DFT results

Within r2SCAN and r2SCAN+rVV10, Ba4O3 [P-43m] is found to have a high-frequency dielectric constant of 17.4, an ε$_{0}$ − ε$_{∞}$ of 4.17, an index of refraction (n) of 4.18, a linear birefringence of 0.000, a below-gap reflectance of 0.377 and an electronic dipole polarizability of 44.3 Å³ per formula unit.

Within HSE06, SiAsS3 [C2/m] is found to have a high-frequency dielectric constant of 6.96, an index of refraction (n) of 2.64, a linear birefringence of 0.873, a below-gap reflectance of 0.203 and an electronic dipole polarizability of 17.7 Å³ per formula unit.

Na$_{3}$BiO$_{3}$ [I-43m] was studied in HSE06, where its high-frequency dielectric constant equals 3.19, its index of refraction (n) equals 1.79, its linear birefringence equals 0.000, its below-gap reflectance equals 0.080 and its electronic dipole polarizability equals 11.2 Å³ per formula unit.

Within r2SCAN, Ba8Bi4O17 [P1] is found to have a high-frequency dielectric constant of 4.78, an ε$_{0}$ − ε$_{∞}$ of 20.3, an index of refraction (n) of 2.19, a linear birefringence of 0.124, a below-gap reflectance of 0.138 and an electronic dipole polarizability of 70.6 Å³ per formula unit.

CdVO3 [Pnma] was studied in HSE06, where its high-frequency dielectric constant equals 4.03, its index of refraction (n) equals 2.01, its linear birefringence equals 0.032, its below-gap reflectance equals 0.112 and its electronic dipole polarizability equals 8.05 Å³ per formula unit.

La$_{3}$BeCrS$_{7}$ [P6$_{3}$] was studied in r2SCAN and HSE06, where its high-frequency dielectric constant equals 6.34, its ε$_{0}$ − ε$_{∞}$ equals 9.86, its index of refraction (n) equals 2.52, its linear birefringence equals 0.060, its below-gap reflectance equals 0.186 and its electronic dipole polarizability equals 41.0 Å³ per formula unit.

Within HSE06, ScInO$_{3}$ [R-3] is found to have a high-frequency dielectric constant of 4.04, an index of refraction (n) of 2.01, a linear birefringence of 0.054, a below-gap reflectance of 0.113 and an electronic dipole polarizability of 7.33 Å³ per formula unit.

KMgBO$_{3}$ [P2$_{1}$3] was studied in r2SCAN, where its high-frequency dielectric constant equals 2.37, its ε$_{0}$ − ε$_{∞}$ equals 3.50, its index of refraction (n) equals 1.54, its linear birefringence equals 0.000, its below-gap reflectance equals 0.045 and its electronic dipole polarizability equals 5.93 Å³ per formula unit.

Within r2SCAN, 6H-Ba$_{3}$ZnSb$_{2}$O$_{9}$ is found to have a high-frequency dielectric constant of 3.96, an ε$_{0}$ − ε$_{∞}$ of 15.9, an index of refraction (n) of 1.99, a linear birefringence of 0.032, a below-gap reflectance of 0.109 and an electronic dipole polarizability of 25.6 Å³ per formula unit.

Within r2SCAN, Li$_{2}$TaO$_{3}$ [C2/m] is found to have a high-frequency dielectric constant of 4.92, an ε$_{0}$ − ε$_{∞}$ of 16.1, an index of refraction (n) of 2.22, a linear birefringence of 0.710, a below-gap reflectance of 0.143 and an electronic dipole polarizability of 7.75 Å³ per formula unit.

Within r2SCAN, Pb2SiS4 [P21/c] is found to have a high-frequency dielectric constant of 6.76, an ε$_{0}$ − ε$_{∞}$ of 24.9, an index of refraction (n) of 2.60, a linear birefringence of 0.177, a below-gap reflectance of 0.198 and an electronic dipole polarizability of 28.4 Å³ per formula unit.

Sr$_{4}$FeSbO$_{8}$ [Cmmm] was studied in HSE06, where its high-frequency dielectric constant equals 3.78, its index of refraction (n) equals 1.94, its linear birefringence equals 0.031, its below-gap reflectance equals 0.103 and its electronic dipole polarizability equals 22.7 Å³ per formula unit.